First-principles data

formula, system, theory, remark, result
amorphous InGaZnO₄ surface with OH at an areal density of 6.9 nm⁻², "N atom (in C7H11NZr; bonded to 2 C and Zr, and to Ga of the surface) of the adsorbed product of the step O-H* + O-Zr(C5H5)(NMe2)2* → (O)2Zr(C5H5)(NMe2)* + HNMe2 (earlier: ZrCp(NMe2)3 binds at O-H and loses NMe2 as HNMe2), 0.86 nm⁻² coverage", HSE06 ΔSCF on r2SCAN+rVV10 geometries, "its lab check passed, but had no case like this; one small patch, and a learned potential made the glass; the surface is metastable, as it has a lower form; the product may have lower forms", "core-level N 1s binding energy (from the vacuum level of the adsorbate-free surface, calibrated to one measured line) 404.12 eV"
chlorinated α-Al₂O₃(0001) surface with 5.1 nm⁻² terminal Cl and 5.1 nm⁻² bridging OH, "N atom (in C6H18N3Zr; bonded to 2 C and Zr, and to Al of the surface) of the adsorbed product of the step O-H* + Zr(NMe2)4 → O-Zr(NMe2)3* + HNMe2, 0.73 nm⁻² coverage", HSE06 ΔSCF on r2SCAN+rVV10 geometries, "its lab check passed, but had no case like this; the product may have lower forms", "core-level N 1s binding energy (from the vacuum level of the adsorbate-free surface, calibrated to one measured line) 405.95 eV"
nitrided 4H-SiC(112̄0)/SiO₂ stack, N atom (bonded to 3 Si at 1.75 to 1.77 Å; 3.6 Å from the defect's centre; 0.9 Å into the 4H-SiC from the interface) at interstitial H (charge -1; 3.8 Å into the 4H-SiC from the interface) in a stack, HSE06 ΔSCF, atoms' shifts narrowly missed their lab check; one small model of the interface, "core-level N 1s binding energy (from the valence band maximum of 4H-SiC, calibrated to one measured line) 395.50 eV"
bare Pd(111), "N atom (bonded to 2 C and Hf, and to Pd of the surface; one of 2 alike) of intact adsorbed Hf(NMe2)4, coverage 0.95 per nm²", PBEsol ΔSCF on r2SCAN+rVV10 geometries, "its lab check passed, but had no case like this", "core-level N 1s binding energy (from the Fermi level, calibrated to one measured line) 397.93 eV"
pristine anatase TiO₂(101), "N atom (bonded to 2 H and N, and to Ti of the surface) of intact adsorbed N2H4, 0.86 nm⁻² coverage", HSE06 ΔSCF on r2SCAN+rVV10 geometries, -, "core-level N 1s binding energy (from the vacuum level of the adsorbate-free surface, calibrated to one measured line) 406.29 eV"
"ZrO₂(001) (monoclinic, hydroxylated, bridging OH at 7.5 nm⁻²)", "N atom (in C12H29N3Ta; bonded to C and Ta) of the adsorbed product of the step O-H* + Ta(NtBu)(NEt2)3 → O-Ta(NtBu)(NEt2)2* + HNEt2, 0.93 nm⁻² coverage", HSE06 ΔSCF on r2SCAN+rVV10 geometries, "its lab check passed, but had no case like this; the product may have lower forms", "core-level N 1s binding energy (from the vacuum level of the adsorbate-free surface, calibrated to one measured line) 401.35 eV"
(101) surface of α-cristobalite SiO₂ with NH₂ at a coverage of 4.9 nm⁻², "surface N atom (bonded to 2 H, and to O of the adsorbate; accepting an H bond from N, donating an H bond to N; 0.4 Å above the adsorbate-free surface's top heavy atom) beside reacted atomic O (turned into H2NO (with NH2 from the slab, on Si)), 0.61 nm⁻² coverage", PBEsol ΔSCF on r2SCAN+rVV10 geometries, "its lab check passed, but had no case like this; one of several forms of this termination; the surface is metastable, as it has a lower form; other products may be lower", "core-level N 1s binding energy (from the vacuum level of the adsorbate-free surface, calibrated to one measured line) 404.88 eV"
β-Si₃N₄(0001) surface with 6.0 NH₂ and 6.0 NH groups per nm², "N atom (in C4H12N2Si; bonded to 2 C and Si; N-C 1.38 to 1.45 Å, N-Si 1.75 Å) of the adsorbed product of the step N-SiH(NMe2)2* + H → N-SiH(NMe2)(NMeCH2)* + H2 (earlier: SiH(NMe2)3 binds at N-H and loses NMe2 as HNMe2), 0.67 nm⁻² coverage", HSE06 ΔSCF on r2SCAN+rVV10 geometries, "its lab check passed, but had no case like this; the product may have lower forms", "core-level N 1s binding energy (from the vacuum level of the adsorbate-free surface, calibrated to one measured line) 403.05 eV; core-level N 1s binding-energy shift (relative to the substrate's own line) 2.61 eV"
pristine Pt(111), "N atom (bonded to 2 C and Si, and to Pt of the surface) of intact adsorbed SiMe3(NMe2), 0.94 nm⁻² coverage", r2SCAN ΔSCF on r2SCAN+rVV10 geometries, "its lab check passed, but had no case like this", "core-level N 1s binding energy (from the Fermi level, calibrated to one measured line) 398.86 eV"
W(110)/monoclinic HfO₂(010)/W(110) stack, added N atom (bonded to 3 W at 2.10 to 2.19 Å and 2 Hf at 2.13 to 2.39 Å; 1.5 Å outside the electrode's outer plane) at N on O's site (1.5 Å outside the electrode's outer plane) in a stack, PBEsol ΔSCF on r2SCAN geometries, atoms' shifts narrowly missed their lab check; one small model of the interface; atoms move off their sites; the oxide's binding energies are probably too high, "core-level N 1s binding energy (from the Fermi level, calibrated to one measured line) 397.49 eV"
bare Cu₂O (111) substrate, "N atom (bonded to 2 C and Si, and to Cu of the surface) of intact adsorbed SiMe2(NMe2)2, 0.81 nm⁻² coverage", r2SCAN ΔSCF on r2SCAN+rVV10 geometries, "its lab check passed, but had no case like this; another termination may be more stable; the surface is metastable, as it has a lower form", "core-level N 1s binding energy (from the vacuum level of the adsorbate-free surface, calibrated to one measured line) 404.93 eV"
TiN(111) with NH adsorbed at 100% of the lattice positions that the next N atoms would occupy, "surface N atom (bonded to 3 Ti, and to Si of the adsorbate; 0.2 Å above the adsorbate-free surface's top heavy atom) beside the adsorbed product of the step N-H* + SiCl4 → N-SiCl3* + HCl, 1.08 nm⁻² coverage", RPBE ΔSCF on r2SCAN+rVV10 geometries, "its lab check passed, but had no case like this; an idealized termination; the product may have lower forms", "core-level N 1s binding energy (from the Fermi level, calibrated to one measured line) 396.82 eV; core-level N 1s binding-energy shift (relative to the substrate's own line) -0.39 eV"
amorphous HfO2 between TiN(001) electrodes, N atom (bonded to 4 Ti at 1.98 to 2.09 Å; 2.2 Å from the defect's centre; in the electrode's outer plane) at a Ti vacancy (in the electrode's outer plane) in a stack, PBEsol ΔSCF on r2SCAN geometries, "atoms' shifts narrowly missed their lab check; one small model of the interface; the stack has a lower, rebuilt form", "core-level N 1s binding energy (from the Fermi level, calibrated to one measured line) 396.22 eV; core-level N 1s binding-energy shift (relative to the mean line inside the electrode without the defect) -1.14 eV; initial-state part of the N 1s shift (relative to the mean line inside the electrode without the defect) -1.03 eV; final-state (screening) part of the N 1s shift (relative to the mean line inside the electrode without the defect) -0.11 eV"
"bare cubic TaN(100), distorted", "surface N atom (bonded to 5 Ta, and to Si of the adsorbate; 0.7 Å below the adsorbate-free surface's top heavy atom) beside intact adsorbed SiF4, coverage 0.65 per nm²", r2SCAN ΔSCF on r2SCAN+rVV10 geometries, "its lab check passed, but had no case like this; the thin slab distorts; the surface is metastable, as it has a lower form; partly dissociated, with a bond stretched by over 18%; the slab is probably too thin, so it may be 0.4 eV off", "core-level N 1s binding energy (from the Fermi level, calibrated to one measured line) 397.33 eV; core-level N 1s binding-energy shift (relative to the substrate's own line) -1.09 eV; initial-state part of the N 1s shift (relative to the substrate's own line) -1.12 eV; final-state (screening) part of the N 1s shift (relative to the substrate's own line) 0.03 eV"
pristine Ir(111), "N atom (bonded to 2 C and Zr; one of 2 alike) of intact adsorbed Zr(NEtMe)4, 0.63 nm⁻² coverage", PBEsol ΔSCF on r2SCAN+rVV10 geometries, "its lab check passed, but had no case like this", "core-level N 1s binding energy (from the Fermi level, calibrated to one measured line) 397.51 eV"
bare (100)-oriented germanium surface with asymmetric dimers in a primitive (2×2) pattern, "N atom (in C2H6N; bonded to 2 C, and to Ge of the surface) of the adsorbed product of the step Zr(NMe2)4 → Zr(NMe2)3* + NMe2*, 0.78 nm⁻² coverage", r2SCAN ΔSCF on r2SCAN+rVV10 geometries, "its lab check passed, but had no case like this; the product may have lower forms", "core-level N 1s binding energy (from the vacuum level of the adsorbate-free surface, calibrated to one measured line) 402.61 eV"
(010)-oriented monoclinic ZrO₂ between two (001)-oriented TiN electrodes with O added at an areal density of 5.5 nm⁻², N atom (bonded to 5 Ti at 2.05 to 2.12 Å; 2.2 Å from the defect's centre; 4.3 Å into the electrode from the electrode's other outer plane) at a Ti vacancy (4.3 Å into the electrode from the electrode's outer plane) in a stack, PBEsol ΔSCF on r2SCAN geometries, atoms' shifts narrowly missed their lab check; one small model of the interface, "core-level N 1s binding energy (from the Fermi level, calibrated to one measured line) 396.84 eV; core-level N 1s binding-energy shift (relative to the mean line inside the electrode without the defect) -0.56 eV; initial-state part of the N 1s shift (relative to the mean line inside the electrode without the defect) -0.51 eV; final-state (screening) part of the N 1s shift (relative to the mean line inside the electrode without the defect) -0.05 eV"
"Si₀.₅Ge₀.₅(100) surface with OH bound to the Si atom and H to the Ge atom of each dimer, on alternating sides of the row", "N atom (in C8H26N4Sn; bonded to H, 2 C and Sn; donating an H bond to O; N-C 1.47 Å, N-Sn 2.44 Å) of reacted Sn(NMe2)4 (turned into C8H26N4Sn (with H2 from the slab, on Ge)), 0.82 nm⁻² coverage", r2SCAN ΔSCF on r2SCAN+rVV10 geometries, "its lab check passed, but had no case like this; one random arrangement of the alloy; other products may be lower", "core-level N 1s binding energy (from the vacuum level of the adsorbate-free surface, calibrated to one measured line) 404.34 eV"
pristine Co(0001), "N atom (bonded to 2 N, and to Co of the surface) of intact adsorbed benzotriazole, 1.19 nm⁻² coverage", r2SCAN ΔSCF on r2SCAN+rVV10 geometries, "its lab check passed, but had no case like this", "core-level N 1s binding energy (from the Fermi level, calibrated to one measured line) 399.33 eV"
bare Rh(111), "N atom (bonded to H and 2 C, and to Rh of the surface) of intact adsorbed HNEtMe, coverage 1.01 per nm²", PBEsol ΔSCF on r2SCAN+rVV10 geometries, "its lab check passed, but had no case like this", "core-level N 1s binding energy (from the Fermi level, calibrated to one measured line) 399.75 eV"
bare AlN(10-10), "N atom (in C4H12N2Sn; bonded to 2 C and Sn, and to Al of the surface) of reacted Sn(NMe2)4 (split into C4H12N2Sn (on Al and N), C2H6N (on Al and N) and C2H6N (on Al)), coverage 0.59 per nm²", HSE06 ΔSCF on r2SCAN+rVV10 geometries, "its lab check passed, but had no case like this; other products may be lower", "core-level N 1s binding energy (from the vacuum level of the adsorbate-free surface, calibrated to one measured line) 402.81 eV; core-level N 1s binding-energy shift (relative to the substrate's own line) 1.69 eV"
fluorinated (1̄11) facet of m-HfO₂ (θ_F = 18.3 nm⁻²), "N atom (bonded to 3 Si) of intact adsorbed trisilylamine, 0.76 nm⁻² coverage", r2SCAN ΔSCF on r2SCAN+rVV10 geometries, "its lab check passed, but had no case like this; the surface is metastable, as it has a lower form; a bond of the surface opens", "core-level N 1s binding energy (from the vacuum level of the adsorbate-free surface, calibrated to one measured line) 403.71 eV"
bare GaN (101̄0) substrate, "surface N atom (bonded to 3 Ga, and to O of the adsorbate; 0.1 Å below the adsorbate-free surface's top heavy atom) beside reacted RuO4 (split into O3Ru (on Ga and N) and O (on Ga)), 1.01 nm⁻² coverage", PBEsol ΔSCF on r2SCAN+rVV10 geometries, "its lab check passed, but had no case like this; other products may be lower; less sure, as electrons probably drifted into a level that the hole pulls down", "core-level N 1s binding energy (from the vacuum level of the adsorbate-free surface, calibrated to one measured line) 403.75 eV; core-level N 1s binding-energy shift (relative to the substrate's own line) 1.67 eV"
"hydroxylated hexagonal La2O3(0001), with 10.0 OH per nm²", "N atom (in C7H12NOZr; bonded to 2 C and Zr; accepting an H bond from O) of the adsorbed product of the step O-Zr(C5H5)(NMe2)2* + H2O → O-Zr(C5H5)(NMe2)(OH)* + HNMe2 (earlier: ZrCp(NMe2)3 binds at O-H and loses NMe2 as HNMe2), coverage 0.83 per nm²", r2SCAN ΔSCF on r2SCAN+rVV10 geometries, "its lab check passed, but had no case like this; one of several forms of this termination; the surface is metastable, as it has a lower form; the product may have lower forms; a little less sure, as it converged slowly", "core-level N 1s binding energy (from the vacuum level of the adsorbate-free surface, calibrated to one measured line) 400.91 eV"